Relaxed structures from a DFT study of an O vacancy holding one H in amorphous In-Mg oxide (In:Mg = 5:1)

They can include metastable forms and reference structures, such as a clean host or a free molecule. Learned potentials proposed many of the starting structures, and made any amorphous part.

A periodic cell (HIn50Mg10O84, charge +1), relaxed in r2SCAN:
145
Lattice="12.3236 0 0 0 12.3236 0 0 0 12.3236" pbc="T T T"
O 4.306 5.552 0.025
O 6.432 7.391 0.171
O 8.893 1.679 0.407
O 11.313 6.49 0.38
In 1.113 6.612 0.391
In 6.326 5.255 0.48
O 9.448 8.72 0.543
O 10.803 11.422 0.603
O 3.25 2.951 0.826
O 11.986 3.337 1.194
In 11.694 0.889 1.349
O 2.013 10.223 1.422
O 6.446 3.334 1.493
O 4.033 0.333 1.57
In 12.066 9.818 1.595
Mg 5.951 11.826 1.579
O 1.437 1.25 1.717
O 4.056 7.751 1.665
O 9.15 5.091 1.793
O 8.326 11.66 1.906
O 1.707 5.402 1.983
O 0.719 7.886 2.035
In 10.053 7.14 2.11
Mg 6.06 7.921 2.207
O 6.248 9.99 2.219
In 1.661 3.318 2.315
In 4.741 2.282 2.396
In 3.786 5.752 2.382
O 5.955 5.835 2.526
In 8.554 9.733 2.513
In 8.523 1.248 2.71
O 0.109 11.532 2.742
In 2.318 11.873 2.749
In 2.603 8.69 2.83
In 10.829 3.931 2.857
O 8.117 7.681 2.854
O 6.372 0.987 2.958
O 10.613 9.069 3.034
O 10.656 1.413 3.053
O 3.593 3.836 3.308
In 7.435 4.557 3.286
O 11.047 5.968 3.581
Mg 0.761 6.39 3.594
O 8.995 3.2 3.686
O 3.526 10.414 3.913
O 0.348 3.606 3.958
O 2.871 6.789 4.137
O 5.714 8.18 4.219
In 5.678 10.272 4.225
In 11.731 0.171 4.438
O 1.144 8.882 4.461
O 7.913 9.875 4.558
O 4.141 1.596 4.753
O 6.222 3.497 4.769
O 1.506 12.204 4.843
O 8.357 0.77 4.962
In 7.799 7.785 4.994
In 6.228 1.343 5.127
O 8.246 5.642 5.051
In 11.437 9.137 5.061
Mg 4.113 3.638 5.215
In 4.529 7.102 5.475
O 10.717 11.022 5.465
In 9.55 2.407 5.578
In 10.372 5.915 5.721
O 0.322 6.107 5.703
In 2.246 10.276 5.701
O 6.09 11.6 5.793
O 11.487 1.678 5.932
In 0.612 4.033 6.002
H 10.759 4.108 5.986
O 9.919 7.913 5.997
In 8.617 11.137 6.024
In 2.565 1.147 6.092
Mg 1.616 7.493 6.244
O 4.678 5.211 6.319
O 2.466 3.222 6.412
In 6.861 4.735 6.455
O 3.398 8.616 6.454
O 6.512 7.173 6.608
O 0.526 9.151 6.825
O 8.223 3.1 6.953
O 3.14 11.654 7.071
O 5.783 1.699 7.38
O 8.207 9.617 7.524
O 9.416 12.248 7.615
In 5.199 11.911 7.709
In 11.456 0.703 7.822
O 1.331 1.228 7.939
O 9.609 5.725 8.03
O 2.511 6.684 7.956
Mg 9.392 7.985 8.096
In 6.452 8.577 8.137
In 8.011 1.378 8.189
O 0.399 4.236 8.248
Mg 4.385 5.65 8.298
O 6.334 4.72 8.525
Mg 1.992 2.983 8.572
Mg 10.757 4.179 8.648
In 3.415 8.579 8.625
O 5.06 9.972 8.607
O 10.388 2.248 8.672
In 12.294 9.361 8.77
O 6.978 11.956 8.905
O 12.263 11.502 9.001
In 5.444 2.825 9.108
O 3.609 4.035 9.121
Mg 8.754 10.819 9.134
In 2.195 11.998 9.126
In 1.178 5.94 9.292
O 7.741 7.602 9.34
O 10.26 9.277 9.438
O 2 9.832 9.403
In 8.016 5.529 9.502
O 4.805 7.272 9.486
O 4.197 0.217 9.608
O 12.131 7.388 9.555
O 7.78 2.329 10.001
O 9.688 12.118 10.42
In 5.688 11.199 10.563
In 9.802 1.924 10.698
O 2 2.412 10.672
O 10.717 3.944 10.703
O 9.318 6.642 10.934
O 7.647 10.217 10.909
In 11.724 11.567 11.034
O 5.15 2.782 11.117
O 1.395 5.055 11.196
In 10.904 8.037 11.175
In 3.411 4.002 11.286
O 1.712 11.886 11.271
O 7.717 4.561 11.44
O 2.341 7.714 11.436
In 7.938 8.247 11.402
In 0.255 3.27 11.48
O 4.377 9.795 11.471
O 11.707 1.354 11.563
In 4.448 7.659 11.705
O 0.004 9.546 11.713
In 2.247 9.837 11.661
In 6.959 2.254 11.988
O 6.521 0.129 12.118
In 9.741 5.03 12.155
In 8.65 11.695 12.189
In 2.777 1.071 12.259

A periodic cell (HIn50Mg10O84, charge +1), relaxed in HSE06:
145
Lattice="12.3236 0 0 0 12.3236 0 0 0 12.3236" pbc="T T T"
O 4.302 5.541 0.015
O 6.425 7.388 0.156
O 8.867 1.654 0.405
O 11.316 6.515 0.377
In 1.111 6.609 0.401
In 6.315 5.25 0.453
O 9.436 8.714 0.548
O 10.818 11.426 0.612
O 3.237 2.943 0.818
O 12.006 3.344 1.221
In 11.697 0.877 1.374
O 6.442 3.331 1.448
O 2.026 10.226 1.425
O 4.014 0.345 1.58
In 12.075 9.821 1.598
Mg 5.936 11.824 1.581
O 1.429 1.254 1.749
O 4.064 7.743 1.666
O 9.171 5.098 1.779
O 8.33 11.641 1.9
O 1.716 5.408 1.991
O 0.734 7.898 2.033
In 10.05 7.151 2.104
Mg 6.06 7.916 2.201
O 6.243 9.998 2.24
In 4.748 2.294 2.349
In 1.659 3.329 2.334
In 3.795 5.754 2.38
O 5.97 5.812 2.501
In 8.553 9.732 2.534
In 8.521 1.229 2.697
In 2.613 8.688 2.823
O 0.125 11.518 2.753
In 2.315 11.864 2.759
O 6.366 1.006 2.937
In 10.839 3.961 2.854
O 8.123 7.689 2.861
O 10.618 9.066 3.027
O 10.639 1.361 3.061
O 3.61 3.823 3.289
In 7.443 4.545 3.274
O 11.048 5.984 3.575
Mg 0.77 6.439 3.593
O 9.015 3.195 3.664
O 3.517 10.402 3.914
O 0.337 3.601 3.971
O 2.898 6.791 4.117
O 5.71 8.168 4.214
In 5.672 10.253 4.233
In 11.73 0.144 4.444
O 1.145 8.867 4.47
O 7.907 9.865 4.577
O 4.141 1.604 4.805
O 6.243 3.483 4.761
O 1.506 12.202 4.85
O 8.329 0.753 4.945
O 8.232 5.634 5.05
In 7.789 7.775 4.987
In 6.212 1.325 5.108
In 11.439 9.117 5.058
Mg 4.114 3.63 5.206
O 10.705 10.991 5.439
In 4.524 7.106 5.475
In 9.536 2.372 5.552
In 10.366 5.906 5.703
O 0.33 6.136 5.685
In 2.248 10.27 5.698
O 6.051 11.597 5.782
O 11.44 1.625 5.935
In 0.641 4.093 5.993
H 10.778 4.121 5.981
O 9.924 7.892 5.99
In 8.639 11.131 6.024
In 2.553 1.145 6.103
O 4.692 5.213 6.303
Mg 1.603 7.515 6.268
O 2.449 3.222 6.401
In 6.868 4.701 6.44
O 3.386 8.605 6.456
O 6.503 7.205 6.597
O 0.516 9.171 6.828
O 8.245 3.074 6.944
O 3.131 11.649 7.066
O 5.809 1.693 7.408
O 8.237 9.627 7.527
O 9.407 12.267 7.61
In 5.193 11.904 7.71
In 11.454 0.713 7.84
O 1.342 1.226 7.951
O 2.494 6.689 7.967
O 9.607 5.715 8.052
Mg 9.404 7.991 8.108
In 6.483 8.601 8.111
In 7.991 1.37 8.199
O 0.398 4.261 8.238
Mg 4.372 5.656 8.29
O 6.348 4.724 8.498
Mg 1.972 2.99 8.576
In 3.426 8.578 8.625
O 5.07 9.951 8.577
O 10.434 2.248 8.717
Mg 10.759 4.174 8.662
In 12.304 9.373 8.773
O 6.971 11.938 8.906
O 12.263 11.513 9.016
In 5.437 2.86 9.084
O 3.604 4.031 9.115
Mg 8.759 10.824 9.143
In 2.2 11.987 9.125
In 1.164 5.949 9.299
O 7.728 7.618 9.341
O 10.278 9.282 9.435
O 2.008 9.827 9.401
In 8.011 5.556 9.488
O 4.772 7.256 9.5
O 4.198 0.171 9.591
O 12.151 7.413 9.572
O 7.809 2.309 10.014
O 9.698 12.114 10.439
In 5.687 11.188 10.56
In 9.812 1.919 10.716
O 1.983 2.425 10.694
O 10.717 3.945 10.735
O 9.329 6.682 10.917
O 7.65 10.219 10.923
In 11.73 11.58 11.048
O 5.17 2.812 11.084
O 1.391 5.061 11.193
In 10.91 8.06 11.177
In 3.407 3.992 11.282
O 1.72 11.886 11.272
O 7.721 4.61 11.413
In 7.934 8.252 11.409
O 4.374 9.783 11.449
In 0.247 3.283 11.508
O 2.338 7.726 11.481
O 11.708 1.362 11.603
In 4.44 7.65 11.699
O 0.003 9.563 11.724
In 2.251 9.838 11.666
In 6.948 2.226 11.967
O 6.503 0.116 12.118
In 9.729 5.075 12.134
In 8.647 11.693 12.192
In 2.724 1.073 12.291

A periodic cell (In50Mg10O85), relaxed in r2SCAN:
145
Lattice="12.3236 0 0 0 12.3236 0 0 0 12.3236" pbc="T T T"
O 4.348 5.558 0.029
O 6.445 7.415 0.205
O 8.908 1.695 0.417
O 11.331 6.491 0.389
In 1.13 6.622 0.403
In 6.361 5.278 0.523
O 9.45 8.751 0.566
O 10.823 11.445 0.61
O 3.317 2.942 0.841
O 12.005 3.337 1.157
In 11.748 0.907 1.333
O 2.042 10.217 1.444
O 6.443 3.342 1.51
O 4.08 0.323 1.581
In 12.095 9.812 1.616
Mg 6.004 11.853 1.615
O 1.486 1.251 1.704
O 4.074 7.754 1.684
O 9.154 5.077 1.782
O 8.356 11.661 1.915
O 1.747 5.4 1.964
In 10.054 7.131 2.101
O 0.738 7.873 2.063
Mg 6.07 7.944 2.235
O 6.278 10.006 2.239
In 1.699 3.316 2.293
In 3.813 5.756 2.395
In 4.764 2.265 2.485
In 8.579 9.735 2.532
O 5.98 5.857 2.555
O 0.148 11.543 2.725
In 8.57 1.23 2.766
In 2.368 11.882 2.763
In 10.844 3.877 2.853
O 8.134 7.681 2.877
In 2.617 8.684 2.855
O 6.428 0.995 3.013
O 10.716 1.445 3.033
O 10.635 9.05 3.035
O 3.596 3.865 3.323
In 7.454 4.545 3.291
O 11.047 5.945 3.546
Mg 0.78 6.277 3.597
O 9.006 3.191 3.72
O 0.39 3.682 3.913
O 3.571 10.417 3.926
O 2.88 6.804 4.149
O 5.726 8.21 4.244
In 5.712 10.317 4.25
In 11.765 0.13 4.427
O 1.168 8.961 4.457
O 7.919 9.875 4.574
O 4.178 1.595 4.654
O 6.184 3.546 4.744
O 1.572 12.232 4.842
O 8.456 0.723 4.946
In 7.796 7.787 5.017
O 8.227 5.632 5.068
In 11.462 9.098 5.069
In 6.308 1.425 5.228
Mg 4.097 3.642 5.234
O 10.725 10.968 5.414
In 4.537 7.115 5.482
In 9.59 2.414 5.64
In 10.388 5.939 5.634
O 0.347 6.127 5.666
In 2.265 10.296 5.702
O 6.13 11.654 5.826
O 11.501 1.528 5.931
In 0.555 4.014 6.011
O 9.91 7.908 6.005
In 8.656 11.126 6.031
In 2.684 1.156 6.116
Mg 1.634 7.485 6.245
O 10.765 4.048 6.311
O 4.662 5.225 6.332
O 2.43 3.221 6.391
In 6.84 4.738 6.459
O 3.411 8.627 6.464
O 6.507 7.172 6.629
O 7.858 2.736 6.792
O 0.529 9.119 6.837
O 3.132 11.628 7.104
O 5.172 1.742 7.286
O 8.196 9.592 7.541
In 5.178 11.932 7.726
O 9.506 12.119 7.663
In 11.51 0.683 7.832
O 1.364 1.222 7.971
O 2.513 6.704 7.973
O 9.487 5.754 8.116
Mg 9.362 7.926 8.127
In 6.441 8.569 8.164
In 8.219 1.319 8.305
Mg 4.379 5.661 8.306
O 0.447 4.218 8.352
Mg 10.742 4.174 8.424
O 6.335 4.691 8.519
O 10.314 2.213 8.634
Mg 2.026 2.991 8.563
In 3.418 8.592 8.63
O 5.074 9.993 8.631
In 12.301 9.335 8.778
O 6.964 12.043 8.878
O 12.279 11.478 9.025
In 5.413 2.793 9.052
O 3.602 4.074 9.147
Mg 8.789 10.776 9.144
In 2.199 11.993 9.16
In 1.201 5.923 9.318
O 7.704 7.613 9.407
O 10.261 9.249 9.449
O 2.003 9.825 9.429
O 4.811 7.283 9.488
In 7.983 5.529 9.565
O 12.157 7.381 9.593
O 4.185 0.169 9.708
O 7.818 2.36 10.026
O 9.69 12.144 10.421
In 5.695 11.205 10.59
In 9.836 1.965 10.745
O 2.045 2.405 10.69
O 10.734 3.948 10.664
O 7.66 10.25 10.895
O 9.301 6.664 11.002
In 11.736 11.563 11.047
O 5.167 2.754 11.072
O 1.438 5.062 11.233
In 10.909 8.029 11.191
In 3.45 4 11.302
O 1.713 11.882 11.308
In 0.285 3.286 11.431
In 7.94 8.282 11.435
O 11.741 1.36 11.534
O 7.722 4.559 11.475
O 2.362 7.723 11.456
O 4.398 9.786 11.496
In 4.464 7.658 11.721
O 0.008 9.538 11.742
In 2.266 9.84 11.683
In 6.963 2.277 11.999
O 6.544 0.141 12.135
In 9.78 5.015 12.149
In 8.669 11.73 12.2
In 2.849 1.068 12.25

A periodic cell (HIn50Mg10O84, charge +1), relaxed in r2SCAN:
145
Lattice="12.3236 0 0 0 12.3236 0 0 0 12.3236" pbc="T T T"
O 4.347 5.549 0.003
O 6.44 7.414 0.149
O 11.312 6.511 0.35
O 8.864 1.692 0.415
In 1.106 6.631 0.393
In 6.359 5.296 0.535
O 9.455 8.744 0.52
O 10.816 11.416 0.641
O 3.142 2.85 0.739
O 11.999 3.34 1.207
In 11.78 0.86 1.422
O 2.015 10.206 1.423
O 4.067 0.323 1.45
O 6.375 3.341 1.482
O 4.052 7.776 1.646
In 12.062 9.799 1.61
Mg 5.974 11.84 1.59
O 9.097 5.138 1.768
O 1.753 5.407 1.935
O 8.328 11.68 1.939
O 0.713 7.881 2.044
O 1.384 1.302 2.148
In 10.025 7.165 2.074
Mg 6.055 7.963 2.208
O 6.259 10.012 2.226
In 4.68 2.246 2.336
In 1.675 3.33 2.324
In 3.798 5.775 2.371
O 5.949 5.879 2.543
In 8.562 9.757 2.548
In 8.533 1.258 2.75
In 2.347 11.881 2.704
In 10.829 3.939 2.84
O 8.099 7.716 2.84
O 0.112 11.466 2.791
In 2.578 8.688 2.85
O 6.359 0.998 2.969
O 10.666 1.42 3.084
O 10.594 9.064 3.056
O 3.623 3.841 3.255
In 7.384 4.554 3.294
O 11.05 6.004 3.487
O 8.955 3.216 3.602
Mg 0.779 6.245 3.602
O 0.374 3.835 3.932
O 3.532 10.454 3.91
O 2.889 6.804 4.106
O 5.711 8.213 4.224
In 5.678 10.302 4.228
In 11.746 0.177 4.461
O 1.158 8.918 4.492
O 7.92 9.887 4.585
O 4.116 1.608 4.759
O 6.178 3.524 4.794
O 1.481 12.171 4.934
O 8.373 0.904 5.035
O 8.167 5.654 5.027
In 7.799 7.784 4.987
In 6.209 1.388 5.12
In 11.431 9.121 5.078
Mg 4.052 3.659 5.189
In 4.503 7.147 5.464
O 10.699 11.023 5.483
In 9.6 2.625 5.555
In 10.435 5.778 5.568
O 0.375 6.135 5.668
In 2.248 10.314 5.717
O 6.12 11.641 5.787
O 11.501 1.747 5.945
In 0.508 4.025 6.032
O 9.921 7.801 6.045
In 8.596 11.223 6.004
In 2.543 1.172 6.101
O 4.606 5.249 6.308
Mg 1.594 7.531 6.263
O 2.412 3.247 6.398
In 6.753 4.812 6.434
O 3.393 8.657 6.473
O 6.484 7.189 6.608
O 0.499 9.17 6.847
O 8.203 3.203 6.972
O 3.186 11.709 7.143
O 5.763 1.712 7.419
O 8.133 9.713 7.523
O 9.393 12.258 7.645
H 8.964 4.361 7.696
In 5.235 11.925 7.704
In 11.44 0.699 7.803
O 1.312 1.242 7.941
O 2.509 6.738 8.003
Mg 9.363 8.237 8.013
In 8.034 1.432 8.19
O 9.389 5.136 8.199
In 6.428 8.564 8.164
O 0.446 4.27 8.31
Mg 4.347 5.689 8.293
O 6.275 4.768 8.53
Mg 2.013 3.013 8.553
In 3.419 8.62 8.645
O 5.07 10.017 8.634
O 10.367 2.204 8.731
Mg 10.909 4.059 8.832
In 12.283 9.37 8.792
O 12.237 11.515 9.017
O 6.941 12.029 8.954
In 5.475 2.873 9.138
O 3.638 4.069 9.142
In 2.132 12.008 9.138
Mg 8.726 10.89 9.15
O 7.838 7.598 9.257
In 1.192 5.988 9.352
O 10.242 9.33 9.439
O 1.981 9.844 9.409
O 4.86 7.32 9.459
O 12.034 7.356 9.496
In 7.881 5.533 9.638
O 4.087 0.19 9.912
O 7.732 2.382 9.997
O 9.684 12.128 10.459
O 2.026 2.412 10.56
In 5.705 11.163 10.59
In 9.798 1.915 10.768
O 10.786 3.885 10.801
O 7.654 10.219 10.896
O 9.283 6.612 10.958
O 5.042 2.607 11.136
In 11.745 11.581 11.072
O 1.396 5.048 11.225
In 10.883 8.038 11.162
In 3.388 4.029 11.297
O 1.699 11.912 11.31
O 2.325 7.708 11.384
In 7.952 8.261 11.385
In 0.35 3.188 11.54
O 7.685 4.52 11.497
O 4.368 9.774 11.47
O 11.713 1.331 11.639
In 4.433 7.662 11.722
O -0.001 9.534 11.696
In 2.239 9.86 11.667
In 3.249 1.032 11.832
In 6.936 2.256 12.004
O 6.542 0.116 12.125
In 9.775 5.01 12.173
In 8.672 11.69 12.226

A periodic cell (HIn50Mg10O84, charge +1), relaxed in HSE06:
145
Lattice="12.3236 0 0 0 12.3236 0 0 0 12.3236" pbc="T T T"
O 6.437 7.406 0.127
O 11.321 6.535 0.346
O 8.843 1.666 0.414
In 1.11 6.62 0.407
In 6.335 5.287 0.504
O 9.446 8.732 0.517
O 3.147 2.849 0.727
O 10.831 11.419 0.655
O 12.018 3.35 1.23
O 4.061 0.336 1.449
In 11.785 0.853 1.442
O 6.383 3.341 1.438
O 2.037 10.215 1.42
O 4.069 7.767 1.645
In 12.076 9.809 1.613
Mg 5.97 11.842 1.59
O 9.143 5.14 1.762
O 8.322 11.659 1.931
O 1.753 5.411 1.966
O 0.746 7.901 2.037
O 1.4 1.298 2.112
In 10.029 7.174 2.068
Mg 6.064 7.954 2.204
O 6.25 10.017 2.24
In 4.694 2.267 2.271
In 1.667 3.329 2.349
In 3.804 5.775 2.376
O 5.963 5.853 2.514
In 8.567 9.756 2.567
In 8.534 1.241 2.736
In 2.345 11.884 2.699
In 10.845 3.976 2.841
O 8.11 7.724 2.843
In 2.609 8.706 2.837
O 0.143 11.458 2.805
O 6.352 1.023 2.946
O 10.605 9.063 3.044
O 10.643 1.345 3.086
O 3.634 3.821 3.24
In 7.398 4.543 3.283
O 11.078 6.03 3.482
O 8.98 3.209 3.586
Mg 0.799 6.391 3.59
O 3.524 10.455 3.91
O 0.334 3.717 3.956
O 2.932 6.829 4.079
O 5.711 8.205 4.221
In 5.675 10.284 4.227
In 11.736 0.144 4.471
O 1.157 8.892 4.494
O 7.917 9.876 4.596
O 4.116 1.613 4.832
O 6.194 3.515 4.783
O 8.343 0.885 5.014
O 8.143 5.654 5.016
In 7.79 7.776 4.983
O 1.475 12.167 4.959
In 6.198 1.378 5.094
In 11.431 9.103 5.076
Mg 4.052 3.645 5.185
In 9.589 2.584 5.537
In 4.503 7.154 5.468
O 10.68 10.986 5.464
In 10.443 5.769 5.556
O 0.418 6.164 5.631
In 2.244 10.312 5.709
O 6.095 11.636 5.766
O 11.434 1.663 5.955
In 0.535 4.09 6.013
O 9.926 7.785 6.042
In 8.602 11.217 6.004
In 2.527 1.17 6.124
O 4.616 5.252 6.291
Mg 1.591 7.555 6.293
O 2.391 3.249 6.395
In 6.758 4.792 6.418
O 3.384 8.656 6.473
O 6.476 7.213 6.602
O 0.496 9.191 6.846
O 8.22 3.18 6.962
O 3.189 11.707 7.156
O 5.782 1.702 7.45
O 8.129 9.724 7.528
O 9.364 12.273 7.646
H 8.969 4.339 7.713
In 5.242 11.911 7.683
In 11.428 0.693 7.825
O 1.321 1.236 7.96
O 2.497 6.749 8.02
Mg 9.356 8.256 8.01
In 8.008 1.431 8.202
O 9.383 5.101 8.229
In 6.43 8.566 8.162
O 0.44 4.295 8.303
Mg 4.338 5.695 8.281
O 6.284 4.767 8.507
Mg 1.988 3.02 8.557
In 3.421 8.628 8.644
O 5.072 10.012 8.617
O 10.407 2.189 8.773
Mg 10.914 4.041 8.847
In 12.286 9.383 8.789
O 12.234 11.519 9.031
O 6.915 12.023 8.964
In 5.451 2.899 9.115
O 3.624 4.073 9.133
In 2.135 12.002 9.146
Mg 8.715 10.897 9.158
O 7.83 7.602 9.254
In 1.182 5.99 9.358
O 4.849 7.325 9.446
O 10.254 9.327 9.427
O 1.983 9.843 9.408
O 12.069 7.388 9.52
In 7.879 5.546 9.625
O 4.056 0.184 9.975
O 7.774 2.369 10.014
O 9.691 12.117 10.479
O 2.006 2.429 10.578
In 5.692 11.166 10.593
In 9.807 1.906 10.786
O 10.786 3.886 10.827
O 9.3 6.643 10.936
O 7.647 10.217 10.906
O 5.07 2.658 11.106
In 11.748 11.591 11.088
O 1.394 5.053 11.225
In 10.892 8.058 11.162
In 3.382 4.023 11.288
O 1.679 11.903 11.312
O 2.326 7.717 11.431
In 7.953 8.263 11.387
O 4.358 9.764 11.447
O 7.694 4.565 11.481
In 0.339 3.197 11.565
O 11.709 1.338 11.672
In 4.428 7.665 11.728
O 12.318 9.548 11.712
In 2.235 9.858 11.667
In 3.2 1.024 11.847
In 6.935 2.235 11.979
O 6.533 0.108 12.124
In 9.77 5.051 12.153
In 8.666 11.688 12.228
O 4.334 5.548 12.312

A periodic cell (HIn50Mg10O84, charge +1), relaxed in r2SCAN:
145
Lattice="12.3236 0 0 0 12.3236 0 0 0 12.3236" pbc="T T T"
O 4.347 5.531 0.003
O 6.432 7.405 0.163
O 8.863 1.685 0.405
O 11.306 6.488 0.364
In 1.099 6.62 0.397
In 6.369 5.285 0.515
O 9.451 8.728 0.53
O 10.804 11.423 0.649
O 3.141 2.834 0.738
O 11.982 3.316 1.212
In 11.771 0.868 1.435
O 2.012 10.185 1.43
O 4.066 0.312 1.453
O 6.378 3.331 1.471
In 12.049 9.786 1.613
Mg 5.978 11.831 1.593
O 4.041 7.757 1.658
O 9.089 5.135 1.761
O 1.748 5.391 1.933
O 8.307 11.675 1.939
In 10.022 7.153 2.093
O 0.691 7.863 2.05
O 1.375 1.294 2.183
Mg 6.046 7.948 2.212
O 6.248 10 2.226
In 4.682 2.239 2.317
In 1.673 3.318 2.324
In 3.793 5.756 2.368
O 5.944 5.859 2.534
In 8.552 9.746 2.537
In 8.527 1.249 2.748
In 2.345 11.862 2.701
In 10.819 3.966 2.839
O 8.088 7.707 2.845
O 0.114 11.453 2.783
In 2.555 8.66 2.856
O 6.355 0.997 2.981
O 10.653 1.391 3.115
O 10.582 9.059 3.059
O 3.628 3.82 3.258
In 7.375 4.546 3.297
O 11.011 5.998 3.541
O 8.944 3.204 3.579
Mg 0.752 6.195 3.631
O 0.38 3.868 3.925
O 3.521 10.43 3.915
O 2.864 6.771 4.111
O 5.701 8.201 4.228
In 5.667 10.29 4.227
In 11.75 0.134 4.465
O 1.143 8.887 4.504
O 7.908 9.888 4.575
O 4.12 1.604 4.802
O 6.193 3.527 4.836
O 1.484 12.144 4.937
O 8.162 5.651 5.024
In 7.8 7.789 4.989
O 8.37 0.923 5.087
In 6.206 1.378 5.132
In 11.415 9.085 5.082
Mg 4.046 3.649 5.198
In 9.66 2.611 5.509
In 4.476 7.146 5.458
O 10.687 10.991 5.476
In 10.374 5.746 5.67
O 0.325 6.107 5.719
In 2.237 10.29 5.722
O 6.116 11.624 5.791
O 11.538 1.708 5.95
In 0.497 3.995 6.037
O 9.901 7.792 6.047
In 8.594 11.194 6.013
In 2.528 1.153 6.108
O 4.579 5.253 6.309
Mg 1.567 7.507 6.281
O 2.402 3.23 6.404
In 6.729 4.884 6.431
O 3.37 8.637 6.483
O 6.473 7.184 6.602
O 0.487 9.157 6.855
O 8.244 3.213 6.996
O 3.186 11.694 7.148
O 5.861 1.683 7.44
H 8.781 3.934 7.507
O 8.135 9.669 7.52
In 5.234 11.901 7.711
O 9.408 12.21 7.655
In 11.442 0.693 7.82
O 1.313 1.223 7.954
O 2.49 6.714 8.009
Mg 9.356 8.165 8.032
O 9.423 5.206 8.062
In 8.04 1.349 8.216
In 6.418 8.548 8.171
O 0.421 4.233 8.314
Mg 4.333 5.677 8.3
O 6.291 4.766 8.513
Mg 2.01 2.996 8.558
O 5.052 9.992 8.635
O 10.328 2.201 8.709
In 3.399 8.597 8.656
Mg 10.849 4.085 8.787
In 12.269 9.363 8.797
O 12.232 11.505 9.031
O 6.945 11.961 8.962
In 5.507 2.879 9.138
O 3.649 4.041 9.135
In 2.134 11.987 9.143
Mg 8.74 10.833 9.161
In 1.159 5.956 9.339
O 7.81 7.585 9.279
O 10.231 9.302 9.442
O 1.971 9.831 9.418
O 4.839 7.302 9.465
O 12.046 7.36 9.521
In 7.979 5.503 9.557
O 4.093 0.17 9.906
O 7.717 2.365 9.977
O 9.68 12.122 10.453
O 2.021 2.406 10.565
In 5.707 11.135 10.599
In 9.8 1.91 10.763
O 10.77 3.881 10.778
O 7.659 10.198 10.918
O 9.298 6.611 10.95
O 5.04 2.592 11.132
In 11.745 11.578 11.085
O 1.392 5.038 11.222
In 10.884 8.03 11.178
In 3.385 4.016 11.292
O 1.704 11.904 11.318
O 2.323 7.704 11.404
In 7.947 8.231 11.389
In 0.336 3.19 11.531
O 7.69 4.52 11.458
O 4.367 9.759 11.479
O 11.71 1.329 11.639
In 4.428 7.646 11.728
O 12.314 9.534 11.71
In 2.236 9.849 11.676
In 3.258 1.023 11.821
In 6.936 2.246 11.996
O 6.538 0.108 12.124
In 9.764 5.003 12.164
In 8.669 11.683 12.224
